HSE06 predicts that Ni₂InAuSn₂ [#115] has a ΔH_f of -0.16 eV per atom.
revTPSS gives LaYSb₂B₂N₂ [#99] a calculated band-gap energy of 0.00 eV.
PBEsol gives Cs₂BaZn₂Se₃S [#8] a bulk elastic modulus of 18 GPa.
HSE06 gives ordered In₀.₅Al₁.₅NP [#156] (on the lattice of GaAl3N2P2) a lowest Γ-point phonon frequency excluding acoustic modes (imaginary reported as negative) of 66.04 cm-1.
PET-OMat-S (machine-learned potential) gives ZrNiCu₄ [#216] (remark: without LO-TO splitting) a highest Γ-point phonon frequency of 357 cm-1.
PBEsol+DMFT predicts that Pt₃Rh [#221] (at 4 GPa) has a largest screened d-shell local moment in the paramagnetic phase of 0.243 Bohr magnetons, a largest equal-time local magnetic moment of any d shell of 1.292 Bohr magnetons and a quasi-particle mass in units of the bare band mass of 1.098.
PBEsol predicts that Cs₄KCuO₂S [#123] has an elastic stiffness c33 of 55.16 GPa, an elastic stiffness c44 of 4.96 GPa, a polycrystalline Poisson's ratio ν (Hill average) of 0.340, a v_L (polycrystal) of 2.935 km/s, a polycrystalline shear wave velocity of 1.445 km/s and a Debye temperature derived from elastic moduli of 151.5 K.
PBEsol gives Ga₇P₂N₂Sb₃ [#160] a volume per atom of 20.8 Å^3/atom.
r²SCAN predicts that NaBaSF [P4/nmm] has a density of 3.889 g/cc, a mean NN distance of 2.701 Å, a cell parameter a of 4.318 Å, a unit-cell parameter c of 9.682 Å and an avg. NN distance at the S site (4 neighbors) of 2.763 Å.
DD-RSH-CAM predicts that ZnTe [#216] has a calculated band-gap energy of 2.41 eV. Experimentally, ZnTe (F-43m) has a band gap of 2.26 eV (298 K).
r2SCAN+rVV10 gives ordered HgGeP₁.₅As₀.₅ [#5] a calculated band-gap energy of 0.16 eV.
SG4 gives K₂HgSnSe₄ [#121] (+1.5% biaxial strain in the (001) plane) a calculated band-gap energy of 1.55 eV. Experimentally, unstrained K2HgSnSe4 (tetragonal) has a band gap of 2.01 eV.